RPA@r²SCAN run on NbAlCa2O6 (I4/m) (remark: doubtful: it includes the strain energy of another functional's geometry) finished: formation energy = -3.3 eV per atom
GAM run on Y3MoO6 (R-3) (remark: doubtful) finished: hole mass (harmonic mean over directions) = 5.871 m_e
r²SCAN run on Co2Ni2GeSi (P4mm) (remark: doubtful) finished: volume = 12 Å³ per atom
r²SCAN+D3(BJ) run on Se2S (C2), +1.2% biaxial strain in the (010) plane (remark: doubtful: two programs disagree under rev-vdW-DF2) finished: lattice constant a = 7.418 Å, lattice constant b = 4.402 Å
r²SCAN run on PbZn3STe3 (R3m) (remark: without LO-TO splitting) finished: highest zone-center phonon frequency = 273 cm⁻¹
r²SCAN run on V3HfCN3 (Amm2) finished: volume = 10 Å³ per atom
r²SCAN run on TiB (Cmcm) (remark: without LO-TO splitting) finished: highest zone-center phonon frequency = 752 cm⁻¹
PET-MAD-S 1.6 (machine-learned potential) run on InNb4C2P (P-6m2) finished: lowest optical phonon at the zone centre (negative if imaginary) = 58.52 cm⁻¹
GGA-PBEsol run on NbAl (Fd-3m) finished: density of states within about 0.2 eV of the Fermi level = 0.841 states/eV per atom, mean Fermi velocity = 3.716 10⁵ m/s
GGA-PBEsol run on Sr2Cu3Ge (R-3m), on the lattice of Sr2Pd3Ge finished: density of states within about 0.2 eV of the Fermi level = 0.416 states/eV per atom
PET-MAD-S 1.6 (machine-learned potential) run on HgAu2SiSe2Te2 (Fmm2) (remark: without LO-TO splitting) finished: highest zone-center phonon frequency = 355 cm⁻¹
DD-r²SCANH run on NaBrF2 (P6_3/mmc) finished: theoretical smallest direct gap = 5.678 eV
r²SCAN run on VNb2HfN4 (P3m1) finished: resistivity at 300 K = 39 μΩ cm
HSE run on Mn2C (I4/mcm) (remark: doubtful: it relaxed to a cell whose proportions differ from the given one's by over 8%) finished: net magnetic moment = 2.3 μB per atom
GGA-PBEsol run on InPS3Se (P1), +3% uniaxial strain along [001], other dimensions held finished: energy relative to the unstrained cell = 2.561 meV/atom, uniaxial stress, positive in tension = 1.051 GPa
vdW-DF-cx run on ZnHg2Se2Te (I-4m2) finished: theoretical band gap = 0.0 eV
SG4 run on Zn6CdZr2 (P6/mmm) finished: theoretical band gap = 0.0 eV
GGA-PBEsol run on Cr3Si-type SnMo3, -1% biaxial strain in the (001) plane (remark: without LO-TO splitting) finished: highest zone-center phonon frequency = 255 cm⁻¹
HSE run on NdCsO2 (R-3m), at 8 GPa finished: net magnetic moment = 0.8 μB per atom
MACE-MPA-0 (machine-learned potential) run on PbMg2GeP4 (I-4) finished: shear modulus (Hill average) = 18.74 GPa, Young's modulus (Hill average) = 51.22 GPa, elastic constant C11 = 81.65 GPa, elastic constant C12 = 56.01 GPa, elastic constant C13 = 55.79 GPa, elastic constant C33 = 79.55 GPa
DFT-LDA run on chalcopyrite CuGaSe2 (I-42d) finished: formation energy = -0.4 eV per atom [measured: formation enthalpy = -316.6 kJ/mol]
PBEsol+DMFT run on Al2AgTi (P4mm) finished: largest lasting moment of a d shell in the paramagnet = 0.200 μB, largest instantaneous moment of a d shell = 1.679 μB, mass enhancement of the quasiparticles = 1.168
HSE run on GaTlS2 (I4/mcm) finished: volume = 26 Å³ per atom
SevenNet-l3i5 (machine-learned potential) run on CdZnHgMgTe4 (Cm) (remark: without LO-TO splitting) finished: highest zone-center phonon frequency = 226 cm⁻¹